Computed values

formula & symmetry & case & theory & result & experimental value \\
\hline
zinc-blende ZnSe & F$\bar{4}$3m, #216 & +1% [111] uniaxial strain & PBEsol on HSE06 bands + spin-orbit coupling & directionally averaged electron mobility at room temperature 790.2 cm² V⁻¹ s⁻¹; μ$_n$ (∥ stress, 300 K) 799.4 cm² V⁻¹ s⁻¹; μ$_n$ (⊥ stress, avg., 300 K) 785.6 cm² V⁻¹ s⁻¹; orientation-averaged mobility of holes at room temperature 84.34 cm² V⁻¹ s⁻¹; 300 K mobility of holes in the loading direction 49.70 cm² V⁻¹ s⁻¹; 300 K mobility of holes averaged over directions perpendicular to the stress 101.7 cm² V⁻¹ s⁻¹ & unstrained ZnSe (F-43m): hole mobility = 28 cm²/(V s) (298 K); unstrained ZnSe (sphalerite, F-43m): electron mobility = 540 cm²/(V s) (298 K) \\
zinc-blende AlP & F$\bar{4}$3m, #216 & -1% [111] uniaxial strain & DFT (PBEsol) & bulk modulus B$_0$ 89 GPa & unstrained AlP (F-43m): bulk modulus = 95 GPa \\
Pd & Fm-3m & +2.25% biaxial strain in the (001) plane & PET-OMat-S (machine-learned potential) & strain energy 3.214 meV/atom; mean biaxial stress (tension positive) 1.353 GPa & - \\
Be2ZnCu3 & P-3m1 & - & DFT (PBEsol) & longitudinal wave velocity of the polycrystalline aggregate 5.604 km/s; polycrystalline transverse sound velocity 2.849 km/s; θ$_D$ from the mean sound velocity 433.5 K & - \\